Simulation summary

With DFT-HSE06, we obtain for ZrMoP (space group P-62m) (r2SCAN structure) an a-axis ρ₀λ figure of merit in the constant-mean-free-path approximation of 39.9 ×10⁻¹⁶ Ω m², a ρ₀λ product along c (constant mean free path approximation) of 17.0 ×10⁻¹⁶ Ω m² and a ρλ product (constant mean free path, from the direction-averaged conductivity) of 27.5 ×10⁻¹⁶ Ω m². Calculations on the third transition state in the aqueous cleavage of the Hf-N bond of Hf(NH2)3-NHHf(NH2)3 (a cluster model of a nitrogen-rich nitride of Hf) by HF2⁻ (3 further explicit waters, etchant at 1 mol/L, a path on which the metal first binds the new group; at this point: H transfer) with ωB97M-V/SMD//B3LYP-D4 yield a Wiberg bond index of the Hf–N bond to the leaving group of 0.30, an IAO atomic charge at the Hf centre of 1.56 e and a charge of the departing N atom in the intrinsic atomic orbital basis of -0.98 e. Calculations on the asymmetric 42° grain boundary (0 0 -1)/(0 2 -3) in FeB-type TiSi with PBEsol + Landauer transport (remark: the same calculation in r2SCAN missed its lab check on pure metals' clean boundaries; sensitive to the cell, as the crystal has few channels; may not be converged) yield a specific resistance (resistance × area) of 7.84 fΩ m², an average probability that an electron coming from the (0 0 $\bar{1}$) grain is reflected of 64.9 %, an average probability that an electron coming from the (0 2 $\bar{3}$) grain is reflected of 66.5 % and an area-normalised Landauer conductance, G/A of 0.08381 ×10¹⁵ S/m². Calculations on the etch step CH3F(g) → CH3 (on 1 N) + F (on 1 Si) (CH3F breaking its C-F bond) on clean β-Si$_3$N$_4$(0001) surface (computational cell spanning 1.50 nm² in the surface plane) with HSE06-D3(BJ)//r²SCAN+rVV10 (remark: not checked against measurements; a lower path may exist; the surface is metastable, as it has a lower form) yield an activation energy from the adsorbed state of 0.85 eV, an E$_{TS}$ (relative to separated reactants) of -0.26 eV and a reverse activation barrier of 4.17 eV. Calculations on gaseous HfCl2(OtBu)⁻ (singlet, anion of: (tert-butoxo)dichlorohafnium) with ωB97X-D3(BJ) yield a vibrational zero-point energy of 3.461 eV. Calculations on the intermediate in the aqueous cleavage of the Si-Si bond of Si(SiH3)2(OH)-SiH3 (a cluster model of silicon) by F⁻ (4 further explicit waters, etchant at 1 mol/L, associative path; at this point: adduct) with B3LYP-D4/C-PCM yield a Si-Si bond distance (bond to the leaving group) of 2.339 angstrom, a d(Si–F) of the new bond of 2.318 angstrom and an angle between the newly formed bond and the leaving-group bond of 76 °. Calculations on a free-standing (010) film of 2 cation layers cut from polar orthorhombic (Pca21) HfO2 (polar axis c, with 2 H2O taken up on each face per 26 Å² cell) with r²SCAN+rVV10 (remark: not checked against measurements) yield a polar displacement in the middle of the film as a fraction of the bulk value, along the bulk displacement direction of 98 %, a magnitude of the in-plane relative cation–anion displacement in the middle of the slab of 0.282 angstrom and an out-of-plane cation–anion polar displacement magnitude δ$_⊥$ at the film center of 0.000 angstrom. With DD-PBE0 on HSE06 geometries, we obtain for the point defect N$_{i}$ in 3C-silicon carbide (space group F$\bar{4}$3m) (3C polytype, charge state 0, S = 1/2, approximately C_2v symmetry) a total carbon spin population of 0.82 electrons, a total nitrogen spin population of 0.07 electrons and a total silicon spin population of 0.11 electrons. Calculations on HfBr$_4$ on amorphous SiO$_2$ with fluorine at 4.1 per nm² (not dissociated, surface concentration 0.69E14 cm-2) with r²SCAN+rVV10 (remark: not checked against measurements; one small patch, and a learned potential made the glass; the surface is metastable, as it has a lower form) yield an E$_{ads}$ (negative for stable adsorption) of -0.58 eV. Calculations on an O atom (neighbours Ga at 1.84 Å (which has 4 O), Zn at 1.89 Å (3 O), In at 2.09 Å (4 O); 2.82 Å from the defect) at an O vacancy (charge +2; the missing O was bonded to 1 In, 1 Ga and 1 Zn; nearest metals In at 2.3 Å, Zn at 2.4 Å, Ga at 2.7 Å, Zn at 2.9 Å and Zn at 3.5 Å) in amorphous InGaZnO$_4$ with a low mass density of 4.75 g cm⁻³ with DFT-r2SCAN (remark: not checked against measurements; a learned potential made the glass; includes a lasting rearrangement of the glass; without the cell's charged background, about 0.2 eV higher per unit of positive charge; with the core hole its sign may differ) yield an initial-state chemical shift of the O 1s binding energy from its mean in the defect-free film of 0.91 eV and an O 1s BE shift (initial state only, same atom, defective minus pristine) of 0.65 eV. With harmonic transition-state theory on RPBE//rev-vdW-DF2, we obtain for the reaction CH3I* → CH3* + I* on Al-terminated θ-CuAl2(001) a log10 of the rate constant of the forward reaction in s⁻¹ at 200 °C of 4.9, a log10 of the rate constant of the forward reaction in s⁻¹ at 300 °C of 6.1, a log10 of the rate constant of the forward reaction in s⁻¹ at 400 °C of 7.0, a log10 of the backward rate constant in site⁻¹ s⁻¹ at 300 °C and unit coverages of -7.6 and a log10 γ at 300 °C, γ = reaction probability per gas-surface collision of -8.1. With RPBE//rev-vdW-DF2, we obtain for the reaction CH3C(C)CHC(CH2)CH2* → CH3C(C)CC(CH2)CH2* + H* on Ru(10-15) an activation energy from the adsorbed reactant of 0.85 eV. Calculations on subsurface interstitial Cl under the Si-terminated tetragonal MoSi2(112) surface (1.2 Cl atoms/nm², most stable site up to 2.15 Å deep) with rev-vdW-DF2 (remark: a host atom moved far off its site; metastable, as a structure with a displaced host atom lies over 1 eV lower) yield a maximum host-atom displacement Δr$_{max}$ of 1.39 angstrom and an E$_{strain}$(host) of 5.57 eV. With ωB97M-V/C-PCM//B3LYP-D4, we obtain for aqueous-phase scission of the indium–arsenic bond in In(OH)$_2$(H$_2$O)-AsH$_2$ (a molecular model for InAs) by HCl (3 extra explicit H2O, [preassociated etchant] = 1 M, via initial coordination of the entering group to the metal) (remark: this method missed its lab check; includes the metal's uptake of water; the metal may hold too few waters) a Gibbs free energy of the reactant complex relative to the separated reactants at 25 °C of -55.3 kJ mol⁻¹, a ΔG of TS1 for In-Cl bond formation at 25 °C with respect to the separate reactants of -54.1 kJ mol⁻¹, a ΔG of the first intermediate (bond unbroken, new non-aqua ligand on the metal) vs. separated reactants at 25 °C of -93.1 kJ mol⁻¹, a ΔG(separated reactants → TS2) at 25 °C (H transfer) of 25.4 kJ mol⁻¹, a Gibbs free energy of the second intermediate (bond intact, new non-water ligand on the metal) relative to the separated reactants at 25 °C of -28.7 kJ mol⁻¹ and a TS3 free energy vs. free reactants (In-As bond rupture, 25 °C) of -17.6 kJ mol⁻¹. Calculations on the hcp Ru(0001) / 3.1 O atoms per nm² / CsCl-type RuAl(110) junction (stack given from the bottom up, 15/8 in-plane cell matching, maximum strain 2%, parallel close-packed rows) with RPBE (remark: the same calculation in r2SCAN missed its lab check; an idealized interface; the parted faces rebuild) yield a W$_{sep}$ at the weakest cut of 2.81 J m⁻². With r²SCAN + T-matrix and Boltzmann transport, we obtain for the point defect Al$_{In}$ in bixbyite indium(III) oxide (In position of site symmetry S$_6$, charge state 0, defect density 1E20/cm³) (remark: this method missed its lab check) a relative reduction in κ$_{ph}$ (300 K) of 5.9 % and an extra thermal resistivity at room temperature of 4.7 m K/kW.